At the LDA + Landauer transport level, the Mn-doped Σ5 (210)[001] symmetric tilt grain boundary in bcc Mo (Mo-site substitution, solute areal density 1.13 nm⁻²) (remark: the same calculation in r2SCAN missed its lab check on pure metals' clean boundaries; what a magnetic solute adds depends strongly on the functional; the functionals differ on the solute's moment; may not be converged; its magnetic state is unsure) shows a specific resistance of the spin-up channel of 1.73 fΩ m² and a spin-resolved specific resistance (spin down) of 1.73 fΩ m².

At the r²SCAN + Landauer transport level, ruthenium at a Σ5 coincidence-site-lattice symmetric tilt boundary in fcc Cu, (210) plane and [001] tilt axis (Cu-site substitution, solute areal density 7.0 nm⁻²) (remark: this method missed its lab check on pure metals' clean boundaries; what a magnetic solute adds depends strongly on the functional; the functionals differ on the solute's moment; may not be converged) shows a specific resistance of the spin-up channel of 0.790 fΩ m² and a spin-resolved specific resistance (spin down) of 1.95 fΩ m².

According to LDA + Landauer transport, the (31-43) twin interface in hcp Ti (remark: the same calculation in r2SCAN missed its lab check; may depend on the cell's size; its magnetic state is unsure) has a specific resistance of the spin-up channel of 5.45 fΩ m² and a spin-resolved specific resistance (spin down) of 5.45 fΩ m².

According to LDA + Landauer transport, Mn on the Si sublattice at the (011) twin in C54 TiSi2 (0.88 solute atoms per square nanometre, a-axis shortest, c-axis longest) (remark: the same calculation in r2SCAN missed its lab check on pure metals' clean boundaries; what a magnetic solute adds depends strongly on the functional; the functionals differ on the solute's moment; may not be converged) has a specific resistance of the spin-up channel of 2.31 fΩ m² and a spin-resolved specific resistance (spin down) of 2.01 fΩ m².

According to LDA + Landauer transport, Co at the Σ11 (113)[1-10] symmetric tilt grain boundary in fcc Ir (substituting for Ir, 8.16 solute atoms per nm²) (remark: the same calculation in r2SCAN missed its lab check on pure metals' clean boundaries; what a magnetic solute adds depends strongly on the functional; may not be converged) has a specific resistance of the spin-up channel of 0.838 fΩ m² and a spin-resolved specific resistance (spin down) of 0.706 fΩ m².

According to LDA + Landauer transport, Mn at the Σ11 (113)[1-10] symmetric tilt grain boundary in fcc Rh (substituting for Rh, 2.78 solute atoms per nm²) (remark: the same calculation in r2SCAN missed its lab check on pure metals' clean boundaries; what a magnetic solute adds depends strongly on the functional; may not be converged) has a specific resistance of the spin-up channel of 0.447 fΩ m² and a spin-resolved specific resistance (spin down) of 0.614 fΩ m².

According to LDA + Landauer transport, Mn substituting for Al at the (101)[010] symmetric tilt grain boundary in θ-CuAl2 (with 4.34 solute atoms per square nanometre) (remark: the same calculation in r2SCAN missed its lab check on pure metals' clean boundaries; a lower structure of the clean boundary exists; what a magnetic solute adds depends strongly on the functional; may not be converged) has a specific resistance of the spin-up channel of 1.59 fΩ m² and a spin-resolved specific resistance (spin down) of 2.25 fΩ m².

At the PBEsol + Landauer transport level, Co at the (11-22)[1-100] symmetric tilt grain boundary in hcp Ru (substituting for Ru, 1.06 solute atoms per nm²) (remark: the same calculation in r2SCAN missed its lab check on pure metals' clean boundaries; what a magnetic solute adds depends strongly on the functional; the functionals differ on the solute's moment; may not be converged; its magnetic state is unsure) shows a specific resistance of the spin-up channel of 0.817 fΩ m² and a spin-resolved specific resistance (spin down) of 0.817 fΩ m².

According to PBEsol + Landauer transport, Co substituting for Si at the (110) twin boundary in MnP-type NiSi (2.94 solute atoms per nm²) (remark: the same calculation in r2SCAN missed its lab check on pure metals' clean boundaries; what a magnetic solute adds depends strongly on the functional; may not be converged) has a specific resistance of the spin-up channel of 3.10 fΩ m² and a spin-resolved specific resistance (spin down) of 3.30 fΩ m².

At the r²SCAN + Landauer transport level, the Σ3 (112) symmetric tilt grain boundary about the [1-10] axis in CsCl-type RuAl, with Mn substituting for Ru (with 4.59 solute atoms per square nanometre) (remark: this method missed its lab check on pure metals' clean boundaries; the solute changed the boundary's structure; what a magnetic solute adds depends strongly on the functional; may not be converged) shows a specific resistance of the spin-up channel of 2.72 fΩ m² and a spin-resolved specific resistance (spin down) of 3.54 fΩ m².

According to r²SCAN + Landauer transport, Mn on the Co site at the Σ11 (113)[1-10] symmetric tilt grain boundary of fluorite-structured CoSi2 (with 1.07 solute atoms per square nanometre) (remark: this method missed its lab check on pure metals' clean boundaries; the functionals differ widely on the added resistance; what a magnetic solute adds depends strongly on the functional; the functionals differ on the solute's moment; may not be converged) has a specific resistance of the spin-up channel of 3.75 fΩ m² and a spin-resolved specific resistance (spin down) of 3.62 fΩ m².

At the PBEsol + Landauer transport level, fcc-Rh(111)/rs-TiN(001)/fcc-Rh(111) with a 6-atomic-layer TiN film (lowest layer named first, shared in-plane supercell holding 16:11:16 surface cells, peak strain 1.6%, angle between close-packed rows across the lower interface 4°, across the upper 4°, metal on the two sides in twinned orientations) (remark: the same calculation in r2SCAN missed its lab check on sharp joins of pure metals; an idealized interface; its magnetic state is unsure) shows a specific resistance of the spin-up channel of 7.62 fΩ m² and a spin-resolved specific resistance (spin down) of 7.62 fΩ m².

At the r²SCAN + Landauer transport level, the bcc W(110) / 1 atomic plane of hcp Ti(0001) / bcc W(110) junction (ordered bottom → top, 15:14:15 lateral supercell, strained ≤1.3%, close-packed directions in parallel) (remark: this method missed its lab check on sharp joins of pure metals; an idealized interface; a layer is distorted or partly rebuilt) shows a specific resistance of the spin-up channel of 2.33 fΩ m² and a spin-resolved specific resistance (spin down) of 2.33 fΩ m².

According to LDA + Landauer transport, the Σ3 (111) symmetric tilt grain boundary about the [1-10] axis in CsCl-type NiAl, with Co substituting for Al (with 7.04 solute atoms per square nanometre) (remark: the same calculation in r2SCAN missed its lab check on pure metals' clean boundaries; the functionals differ widely on the added resistance; what a magnetic solute adds depends strongly on the functional; may not be converged) has a specific resistance of the spin-up channel of 2.23 fΩ m² and a spin-resolved specific resistance (spin down) of 4.12 fΩ m².

According to PBEsol + Landauer transport, the B20 CoSi(001) / 7.8 Cl atoms per nm² / B20 CoSi(001) junction (listed from the bottom up, close-packed rows parallel) (remark: the same calculation in r2SCAN missed its lab check on sharp joins of pure metals; an idealized interface; sensitive to the cell, as the crystal has few channels; its magnetic state is unsure) has a specific resistance of the spin-up channel of 137 fΩ m² and a spin-resolved specific resistance (spin down) of 136 fΩ m².

At the r²SCAN + Landauer transport level, cobalt at the symmetric [-111] tilt boundary Σ7 (321) of bcc tungsten (W-site substitution, solute areal density 1.06 nm⁻²) (remark: this method missed its lab check on pure metals' clean boundaries; what a magnetic solute adds depends strongly on the functional; the functionals differ on the solute's moment; may not be converged) shows a specific resistance of the spin-up channel of 2.61 fΩ m² and a spin-resolved specific resistance (spin down) of 2.35 fΩ m².